Hf(NMe2)4 adsorbed on bare monoclinic HfO2(-111), coverage 0.76 per nm², intact
functional: r²SCAN+rVV10
surface distortion energy: 1.38 eV
adsorbate strain energy (distortion/interaction analysis): 2.52 eV
adsorbate-surface interaction energy E_int at the adsorbed geometry: -7.80 eV
nonlocal dispersion contribution to the adsorption energy: -1.17 eV

Si(nPr)Cl3 adsorbed on β-Si3N4(0001) with 6.0 NH2 and 6.0 NH per nm², coverage 0.67 per nm², intact
functional: r²SCAN+rVV10
surface distortion energy: 0.01 eV
adsorbate strain energy (distortion/interaction analysis): 0.00 eV
adsorbate-surface interaction energy E_int at the adsorbed geometry: -0.56 eV
nonlocal dispersion contribution to the adsorption energy: -0.35 eV

InMe3 adsorbed on fluorinated bixbyite In2O3(111), with 3.4 bridging F per nm², coverage 0.56 per nm², intact
functional: r²SCAN+rVV10
remark: partly dissociated, with a bond stretched by over 18%; at best metastable, as a reacted form is lower in r2SCAN+rVV10; a bond of the surface opens
surface distortion energy: 1.07 eV
adsorbate strain energy (distortion/interaction analysis): 2.43 eV
adsorbate-surface interaction energy E_int at the adsorbed geometry: -4.84 eV
nonlocal dispersion contribution to the adsorption energy: -0.36 eV

Sn(NMe2)4 adsorbed on Si(100)-(2×1), with one Cl on each dimer atom, coverage 0.85 per nm², intact
functional: r²SCAN+rVV10
remark: the gap nearly closes, so it's sensitive to the cell and method; at best metastable, as a reacted form is lower in r2SCAN+rVV10
surface distortion energy: 0.00 eV
adsorbate strain energy (distortion/interaction analysis): 0.00 eV
adsorbate-surface interaction energy E_int at the adsorbed geometry: -0.56 eV
nonlocal dispersion contribution to the adsorption energy: -0.42 eV

CH2F2 over Ir(111) partly covered by a (2×2) O adlayer of one-quarter monolayer in fcc threefold hollows, coverage 0.98 per nm², intact
functional: r²SCAN+rVV10
surface distortion energy: 0.01 eV
adsorbate strain energy (distortion/interaction analysis): 0.01 eV
adsorbate-surface interaction energy E_int at the adsorbed geometry: -0.42 eV
nonlocal dispersion contribution to the adsorption energy: -0.23 eV
change in zero-point energy upon adsorption: 0.02 eV
highest normal-mode wavenumber of the adsorbate in the harmonic approximation: 3135 1/cm

SiMe3(OEt) adsorbed on amorphous SiO2 with 4.1 Si-CH3 per nm², coverage 0.69 per nm², intact
functional: r²SCAN+rVV10
remark: one small patch, and a learned potential made the glass
surface distortion energy: 0.10 eV
adsorbate strain energy (distortion/interaction analysis): 0.04 eV
adsorbate-surface interaction energy E_int at the adsorbed geometry: -0.72 eV
nonlocal dispersion contribution to the adsorption energy: -0.58 eV

Si(nPr)Cl3 adsorbed on bare TiN(100), coverage 0.86 per nm², intact
functional: r²SCAN+rVV10
remark: at best metastable, as a reacted form is lower in r2SCAN+rVV10; a bond of the surface opens
surface distortion energy: 1.38 eV
adsorbate strain energy (distortion/interaction analysis): 3.89 eV
adsorbate-surface interaction energy E_int at the adsorbed geometry: -7.17 eV
nonlocal dispersion contribution to the adsorption energy: -0.72 eV

B2H6 on bare C-type (bixbyite) Y2O3(111), coverage 0.52 per nm², intact
functional: r²SCAN+rVV10
remark: at best metastable, as a reacted form is lower in r2SCAN+rVV10
surface distortion energy: 0.03 eV
adsorbate strain energy (distortion/interaction analysis): 0.04 eV
adsorbate-surface interaction energy E_int at the adsorbed geometry: -0.74 eV
nonlocal dispersion contribution to the adsorption energy: -0.21 eV

CF2 on the clean rutile TiO2(110) surface, coverage 0.87 per nm², intact
functional: r²SCAN+rVV10
surface distortion energy: 1.97 eV
adsorbate strain energy (distortion/interaction analysis): 0.15 eV
adsorbate-surface interaction energy E_int at the adsorbed geometry: -3.78 eV
nonlocal dispersion contribution to the adsorption energy: -0.24 eV
change in zero-point energy upon adsorption: 0.11 eV
highest normal-mode wavenumber of the adsorbate in the harmonic approximation: 1054 1/cm

atomic H adsorbed on a free sheet of graphene, coverage 0.77 per nm²
functional: r²SCAN+rVV10
surface distortion energy: 1.04 eV
adsorbate-surface interaction energy E_int at the adsorbed geometry: -1.90 eV
nonlocal dispersion contribution to the adsorption energy: -0.02 eV
change in zero-point energy upon adsorption: 0.30 eV
highest normal-mode wavenumber of the adsorbate in the harmonic approximation: 2628 1/cm

Zn(acac)2 adsorbed on hydroxylated α-Al2O3(0001), with 15.3 bridging OH per nm², coverage 0.73 per nm², intact
functional: r²SCAN+rVV10
surface distortion energy: 0.25 eV
adsorbate strain energy (distortion/interaction analysis): 0.90 eV
adsorbate-surface interaction energy E_int at the adsorbed geometry: -3.14 eV
nonlocal dispersion contribution to the adsorption energy: -0.89 eV

H2O/H/Si0.5Ge0.5(100)-(2×1) with 1 ML H, i.e. one H per surface dimer atom, coverage 0.82 per nm², intact
functional: r²SCAN+rVV10
remark: one random arrangement of the alloy
surface distortion energy: 0.01 eV
adsorbate strain energy (distortion/interaction analysis): 0.00 eV
adsorbate-surface interaction energy E_int at the adsorbed geometry: -0.27 eV
nonlocal dispersion contribution to the adsorption energy: -0.10 eV
change in zero-point energy upon adsorption: 0.05 eV
highest normal-mode wavenumber of the adsorbate in the harmonic approximation: 3841 1/cm

TiBr4 adsorbed on clean cubic TaN(100) (distorted), coverage 0.65 per nm², intact
functional: r²SCAN+rVV10
remark: the thin slab distorts; the surface is metastable, as it has a lower form
surface distortion energy: 1.37 eV
adsorbate strain energy (distortion/interaction analysis): 3.32 eV
adsorbate-surface interaction energy E_int at the adsorbed geometry: -9.99 eV
nonlocal dispersion contribution to the adsorption energy: -0.87 eV
change in zero-point energy upon adsorption: 0.02 eV
highest normal-mode wavenumber of the adsorbate in the harmonic approximation: 272 1/cm

SiMe3(OMe) adsorbed on bare Cu(111), coverage 1.14 per nm², intact
functional: r²SCAN+rVV10
surface distortion energy: 0.05 eV
adsorbate strain energy (distortion/interaction analysis): 0.08 eV
adsorbate-surface interaction energy E_int at the adsorbed geometry: -0.80 eV
nonlocal dispersion contribution to the adsorption energy: -0.48 eV

WCl6 adsorbed on Ru(0001) precovered with 1 ML H in fcc hollows, coverage 0.99 per nm², intact
functional: r²SCAN+rVV10
surface distortion energy: 0.02 eV
adsorbate strain energy (distortion/interaction analysis): 0.02 eV
adsorbate-surface interaction energy E_int at the adsorbed geometry: -0.83 eV
nonlocal dispersion contribution to the adsorption energy: -0.51 eV

HBr adsorption on OH- and H-covered Ge(100)-2×1, one OH and one H per dimer, all OH on the same side of the row, coverage 0.78 per nm², intact
functional: r²SCAN+rVV10
remark: at best metastable, as a reacted form is lower in r2SCAN+rVV10
surface distortion energy: 0.04 eV
adsorbate strain energy (distortion/interaction analysis): 0.00 eV
adsorbate-surface interaction energy E_int at the adsorbed geometry: -0.36 eV
nonlocal dispersion contribution to the adsorption energy: -0.17 eV
change in zero-point energy upon adsorption: 0.04 eV
highest normal-mode wavenumber of the adsorbate in the harmonic approximation: 2515 1/cm

trimethyl(pyrrolidino)silane adsorbed on bare Cu2O(111), coverage 0.81 per nm², intact
functional: r²SCAN+rVV10
surface distortion energy: 0.53 eV
adsorbate strain energy (distortion/interaction analysis): 0.40 eV
adsorbate-surface interaction energy E_int at the adsorbed geometry: -2.58 eV
nonlocal dispersion contribution to the adsorption energy: -0.68 eV

SiH3(NMe2) adsorbed on amorphous InGaZnO4 with 6.9 OH per nm², coverage 0.86 per nm², intact
functional: r²SCAN+rVV10
remark: partly dissociated, with a bond stretched by over 18%; one small patch, and a learned potential made the glass; the surface is metastable, as it has a lower form
surface distortion energy: 1.91 eV
adsorbate strain energy (distortion/interaction analysis): 2.78 eV
adsorbate-surface interaction energy E_int at the adsorbed geometry: -6.02 eV
nonlocal dispersion contribution to the adsorption energy: -0.44 eV

MoF6 on clean β-Ga2O3(010), coverage 0.73 per nm², intact
functional: r²SCAN+rVV10
remark: partly dissociated, with a bond stretched by over 18%; the surface is metastable, as it has a lower form; at best metastable, as a reacted form is lower in r2SCAN+rVV10; a bond of the surface opens
surface distortion energy: 5.00 eV
adsorbate strain energy (distortion/interaction analysis): 4.62 eV
adsorbate-surface interaction energy E_int at the adsorbed geometry: -12.73 eV
nonlocal dispersion contribution to the adsorption energy: -0.42 eV

atomic H adsorbed on bare InAs(110), coverage 0.64 per nm²
functional: r²SCAN+rVV10
surface distortion energy: 1.29 eV
adsorbate-surface interaction energy E_int at the adsorbed geometry: -3.10 eV
nonlocal dispersion contribution to the adsorption energy: -0.02 eV
change in zero-point energy upon adsorption: 0.20 eV
highest normal-mode wavenumber of the adsorbate in the harmonic approximation: 2156 1/cm